DFT results

Within r2SCAN, Pd3Hf/a-Al2O3 (remark: a learned potential made the glass) is found to have a Φ_m of the separated electrode of 4.25 eV and a work per unit area to separate the interface without relaxation of 1.52 J/m^2.
Within r2SCAN, TiSi3/a-Al2O3 (remark: a learned potential made the glass) is found to have a Φ_m of the separated electrode of 4.48 eV and a work per unit area to separate the interface without relaxation of 1.37 J/m^2.
BaPt/a-HfSiO4 was studied in r2SCAN (remark: a learned potential made the glass), where its Φ_m of the separated electrode equals 2.25 eV and its work per unit area to separate the interface without relaxation equals 1.75 J/m^2.
Within r2SCAN, Pd3Ta/a-ZrO2 (remark: a learned potential made the glass) is found to have a Φ_m of the separated electrode of 4.50 eV and a work per unit area to separate the interface without relaxation of 1.74 J/m^2.
Within r2SCAN, LaNi/a-HfSiO4 (remark: a learned potential made the glass) is found to have a Φ_m of the separated electrode of 2.56 eV and a work per unit area to separate the interface without relaxation of 2.20 J/m^2.
Pt3Ta/a-HfO2 was studied in r2SCAN (remark: a learned potential made the glass), where its Φ_m of the separated electrode equals 4.73 eV and its work per unit area to separate the interface without relaxation equals 2.14 J/m^2.
BaIr/a-Al2O3 was studied in r2SCAN (remark: a learned potential made the glass), where its Φ_m of the separated electrode equals 2.29 eV and its work per unit area to separate the interface without relaxation equals 2.06 J/m^2.
Y/a-Al2O3 was studied in r2SCAN (remark: a learned potential made the glass), where its Φ_m of the separated electrode equals 3.01 eV.
Within r2SCAN, IrTc/a-Al2O3 (remark: a learned potential made the glass) is found to have a Φ_m of the separated electrode of 4.61 eV and a work per unit area to separate the interface without relaxation of 1.95 J/m^2.
Within r2SCAN, AgSn on amorphous HfO2 (remark: a learned potential made the glass) is found to have a Φ_m of the separated electrode of 4.22 eV and a work per unit area to separate the interface without relaxation of 0.424 J/m^2.
Os3Ti/a-HfO2 was studied in r2SCAN (remark: a learned potential made the glass), where its Φ_m of the separated electrode equals 4.00 eV and its work per unit area to separate the interface without relaxation equals 2.97 J/m^2.
Within r2SCAN, AlZn/a-Al2O3 (remark: a learned potential made the glass) is found to have a Φ_m of the separated electrode of 4.13 eV and a work per unit area to separate the interface without relaxation of 1.29 J/m^2.
Within r2SCAN, CaMg/a-Al2O3 (remark: a learned potential made the glass) is found to have a Φ_m of the separated electrode of 2.80 eV.
IrOs/a-HfSiO4 was studied in r2SCAN (remark: a learned potential made the glass), where its Φ_m of the separated electrode equals 5.02 eV and its work per unit area to separate the interface without relaxation equals 1.14 J/m^2.
Ag3Ti on amorphous ZrO2 was studied in r2SCAN (remark: a learned potential made the glass), where its Φ_m of the separated electrode equals 3.73 eV and its work per unit area to separate the interface without relaxation equals 1.87 J/m^2.
Within r2SCAN, CoV/a-HfSiO4 (remark: a learned potential made the glass) is found to have a Φ_m of the separated electrode of 3.88 eV and a work per unit area to separate the interface without relaxation of 1.63 J/m^2.
Within r2SCAN, PtV/a-ZrO2 (remark: a learned potential made the glass) is found to have a Φ_m of the separated electrode of 4.16 eV and a work per unit area to separate the interface without relaxation of 2.98 J/m^2.
Ir3Pt/a-Al2O3 was studied in r2SCAN (remark: a learned potential made the glass), where its Φ_m of the separated electrode equals 5.27 eV and its work per unit area to separate the interface without relaxation equals 1.27 J/m^2.
Ti3Zr/a-Al2O3 was studied in r2SCAN (remark: a learned potential made the glass), where its Φ_m of the separated electrode equals 3.48 eV and its work per unit area to separate the interface without relaxation equals 4.46 J/m^2.
Within r2SCAN, TiZr/a-HfO2 (remark: a learned potential made the glass) is found to have a Φ_m of the separated electrode of 3.51 eV and a work per unit area to separate the interface without relaxation of 3.93 J/m^2.
BeHf/a-Al2O3 was studied in r2SCAN (remark: a learned potential made the glass), where its Φ_m of the separated electrode equals 3.68 eV and its work per unit area to separate the interface without relaxation equals 3.49 J/m^2.
Pd/a-ZrO2 was studied in r2SCAN (remark: a learned potential made the glass), where its Φ_m of the separated electrode equals 4.93 eV and its work per unit area to separate the interface without relaxation equals 1.20 J/m^2.
Within r2SCAN, SnZn/a-ZrO2 (remark: a learned potential made the glass) is found to have a Φ_m of the separated electrode of 4.14 eV and a work per unit area to separate the interface without relaxation of 0.716 J/m^2.
Within r2SCAN, AlV/a-ZrO2 (remark: a learned potential made the glass) is found to have a Φ_m of the separated electrode of 4.12 eV and a work per unit area to separate the interface without relaxation of 2.27 J/m^2.
Within r2SCAN, Tl/a-Al2O3 (remark: a learned potential made the glass) is found to have a Φ_m of the separated electrode of 3.44 eV and a work per unit area to separate the interface without relaxation of 0.296 J/m^2.
Within r2SCAN, BaSi on amorphous HfSiO4 (remark: a learned potential made the glass) is found to have a Φ_m of the separated electrode of 2.24 eV and a work per unit area to separate the interface without relaxation of 2.14 J/m^2.
LaRh on amorphous HfO2 was studied in r2SCAN (remark: a learned potential made the glass), where its Φ_m of the separated electrode equals 2.69 eV and its work per unit area to separate the interface without relaxation equals 2.69 J/m^2.
Within r2SCAN, Bi3Ti/a-HfO2 (remark: a learned potential made the glass) is found to have a Φ_m of the separated electrode of 3.87 eV and a work per unit area to separate the interface without relaxation of 0.780 J/m^2.
Within r2SCAN, Mg3Ca/a-HfO2 (remark: a learned potential made the glass) is found to have a Φ_m of the separated electrode of 2.92 eV.
AuTi/a-Al2O3 was studied in r2SCAN (remark: a learned potential made the glass), where its Φ_m of the separated electrode equals 3.90 eV and its work per unit area to separate the interface without relaxation equals 1.94 J/m^2.
Os3Hf on amorphous Al2O3 was studied in r2SCAN (remark: a learned potential made the glass), where its Φ_m of the separated electrode equals 3.82 eV and its work per unit area to separate the interface without relaxation equals 2.62 J/m^2.
Pt3Pd/a-ZrO2 was studied in r2SCAN (remark: a learned potential made the glass), where its Φ_m of the separated electrode equals 5.15 eV and its work per unit area to separate the interface without relaxation equals 1.33 J/m^2.